Computed values

At the DFT (r2SCAN) level, amorphous SiO2/HfO2 with an oxide layer of Sc (remark: a learned potential made the glass) shows a V_th shift of -0.062 V, a Δt (thickness added to the stack) of 2.12 angstrom and an energy per cation with respect to the bulk crystalline oxide of 0.262 eV.